Calculated properties

We ran r2SCAN+rVV10 on a surface Mo atom (bonded to 10 Mo, and to 2 O of the adsorbate; 0.1 Å above the adsorbate-free surface's top heavy atom) beside intact adsorbed hexafluoroacetylacetone (enol) on bare Mo(110) (coverage 0.89 per nm²) and found that its shortest bond length Mo-Mo is 2.67 Å, its longest bond length Mo-Mo is 3.26 Å, its shortest bond length Mo-O (to the adsorbate) is 2.20 Å and its longest bond length Mo-O (to the adsorbate) is 2.31 Å.